Computed values

Within r2SCAN, CaAl2Te4 (No. 166) (element: Te) is found to have a mean screening shift of Te 3d5/2 of 1.20 eV. PtScTe4 (No. 164) (element: Te) was studied in r2SCAN, where its mean screening shift of Te 3d5/2 equals 0.24 eV. K2Na4Te5 (No. 71) (element: Te) was studied in r2SCAN, where its mean screening shift of Te 3d5/2 equals 0.96 eV.